Within r2SCAN, N on As's site in zinc-blende InAs (F-43m) (neutral) (remark: the host's gap nearly or wholly closes in this functional) is found to have a N–In bond-stretching force constant (4 nearest In neighbours) of 4.5 eV/Å².